Computed values

| Compound | System | Method | Remark | HOMO energy relative to the polar Pca2_1 film, anion-aligned [eV] | CBM position referenced to the CBM of the polar Pca21 film, using anion alignment [eV] |
|---|---|---|---|---|---|
| monoclinic (P21/c) ZrO2 with Be on 3.12% of the cation sites and compensating vacancies on 1.56% of the O sites | clamped to the polar phase's (111) plane at +2% biaxial strain, in its own lowest orientation, one quasi-random Zr31BeO63 cell | HSE06 on r²SCAN+rVV10 geometries | not checked against measurements | -0.12 | -0.31 |
| polar orthorhombic (Pca21) Hf0.5Zr0.5O2 with Y on 6.25% of the cation sites and Ta on 6.25% of the cation sites | clamped to the polar phase's (001) plane at -2% biaxial strain, in its own lowest orientation, one quasi-random Hf14Zr14Y2Ta2O64 cell | HSE06 on r²SCAN+rVV10 geometries | not checked against measurements | -0.05 | -0.07 |